DFT results

formula & space group & case & method & remark & result \\
\hline
iridium platinum silicide IrPt7Si8 & Pm & (100)-plane biaxial strain: +3% & r²SCAN & doubtful & strain energy 27.13 meV per atom \\
cubic NiO & - & (110)-plane biaxial strain: -1% & rigid-ion Morse (force field) & - & strain energy 2.270 meV per atom; mean in-plane normal stress in the tension-positive convention -4.013 GPa \\
intermetallic Ni3Ag3Al2 & Pmm2 & (001)-plane biaxial strain: +1% & EAM (force field) & - & strain energy 1.284 meV per atom; mean in-plane normal stress in the tension-positive convention 1.347 GPa \\
magnesium zinc oxide MgZnO2 & P3m1 & (10-10)-plane biaxial strain: +2% & rigid-ion Morse (force field) & - & strain energy 4.029 meV per atom; mean in-plane normal stress in the tension-positive convention 2.768 GPa \\
Pb2ZrTiO6 & Pmm2 & +0.75% biaxial strain in the (010) plane & MACE-MPA-0 (machine-learned potential) & doubtful: it relaxed to a cell whose proportions differ from the given one's by over 8% & strain energy 0.593 meV per atom; mean in-plane normal stress in the tension-positive convention 0.841 GPa \\
SiO2 & P6_222 & under uniaxial strain of +2% in the [11-20] direction, other dimensions fixed & PET-OMAD-S (machine-learned potential) & - & strain energy 3.259 meV per atom; uniaxial normal stress (compression negative) 3.760 GPa \\
yttrium scandium indium nitride Y2ScInN4 & Cm & (001)-plane biaxial strain: +1% & GGA-PBEsol & - & strain energy 2.691 meV per atom; mean in-plane normal stress in the tension-positive convention 3.171 GPa \\
scandium aluminum carbide ScAl3C3 & P6_3/mmc & (0001)-plane biaxial strain: +0.75% & PET-OMAD-S (machine-learned potential) & - & strain energy 1.745 meV per atom; mean in-plane normal stress in the tension-positive convention 3.189 GPa \\
barium strontium titanium oxide Ba2SrTi3O9 & Pm & (001)-plane biaxial strain: -1.6% & rigid-ion Morse (force field) & doubtful & strain energy 4.712 meV per atom; mean in-plane normal stress in the tension-positive convention -3.873 GPa \\
K2ClBr & R-3m & -2% biaxial strain in the (0001) plane & r²SCAN+rVV10 & - & strain energy 2.299 meV per atom; mean in-plane normal stress in the tension-positive convention -0.522 GPa \\
Pb2SSe & R-3m & (10-10)-plane biaxial strain: -1.2% & PET-OMAD-S (machine-learned potential) & - & strain energy 1.538 meV per atom; mean in-plane normal stress in the tension-positive convention -0.771 GPa \\
gallium nitride GaN & - & +2.4% biaxial strain parallel to (11-20), zero out-of-plane strain & GFN1-xTB (tight binding) & - & strain energy 10.38 meV per atom; mean in-plane normal stress in the tension-positive convention 5.038 GPa \\
InAlAsSb & P3m1 & under uniaxial strain of +1% in the [11-20] direction, other dimensions fixed & GGA-PBEsol & - & strain energy 0.739 meV per atom; uniaxial normal stress (compression negative) 0.841 GPa \\
gallium aluminum nitride GaAlN2 & P3m1 & (0001)-plane biaxial strain: +1.6% & r²SCAN & - & strain energy 7.732 meV per atom; mean in-plane normal stress in the tension-positive convention 7.139 GPa \\
intermetallic TiCo2Al2 & I4/mmm & (001)-plane biaxial strain: +2% & PET-OMat-S (machine-learned potential) & - & strain energy 3.111 meV per atom; mean in-plane normal stress in the tension-positive convention 1.990 GPa \\
WMoAgAl5 & P4/mmm & +1.2% biaxial strain in the (100) plane & PET-MAD-S 1.6 (machine-learned potential) & - & strain energy 2.734 meV per atom; mean in-plane normal stress in the tension-positive convention 2.361 GPa \\